First-principles data

MgCdGa4O8 [R3m]
functional: GFN1-xTB (tight binding)
remark: doubtful: the cell and its end members may not have kept one structure
E_mix (ref. MgGa2O4 and CdGa2O4, both R3m): -22.79 meV per atom